Calculated properties

Ba2BiInO6 [R-3, no. 148] | HSE | volume: 15.0 Å³ per atom
C_B(1,0) C_B(1,1) C_N(0,0) C_N(1,-1) O_N(-1,-1) Be_B(-1,-1) defect complex in hBN under (−1, −1)% strain | PBE | zero-phonon line: 2.895 eV | Huang-Rhys factor S: 0.859 | Stark dipole: 5.15 D | triplet above the ground state: 2.58 eV
Si, doped with 10^19.4 cm⁻³ Ga, grown at 1200 °C with 10^−3.5 bar of hydrogen | r2SCAN | log10 of the holes per cm³: 19.40 | log10 of the solubility per cm³: 20.51 | supersaturation: -0.502 eV
K2PtBr6 [P4/mnc, no. 128] | HSE | calculated band gap: 2.32 eV
Be4P6N12Se [I-43m, no. 217] | r²SCAN | volume: 10.5 Å³ per atom
CuSbF6 [R-3, no. 148] | r²SCAN | formation energy: -2.18 eV per atom
suredaite (PbSnS3) | r2SCAN+rVV10 | density: 5.96 g/cm³ | energy above competing phases: -17 meV/atom | cohesive energy: 3.76 eV/atom [lab value: density 5.96 g/cm³ (orthorhombic)]
Ta3N5 [Cmcm], (110) surface | r2SCAN+rVV10 | surface energy: 1.46 J/m²